We ran CCSD(T)//ωB97X-D3(BJ) on the ligand redistribution Ti(CH3)Cl3(g) + SiH2Cl2(g) → TiHCl3(g) + SiHCl2CH3(g) (remark: not checked against measurements) and found that its ΔH_rxn at 298 K is 4.1 kJ mol⁻¹.
We ran PBE0-D3(BJ)//ωB97X-D3(BJ) on the homogeneous gas reaction WO2Cl2 + GeH3 → WO2Cl + GeH3Cl (abstraction route) (remark: the same calculation in ωB97M-V missed its lab check on transition metals' reaction enthalpies; strong spin-orbit coupling is left out) and found that its ΔH_rxn at 298 K is 39.6 kJ mol⁻¹.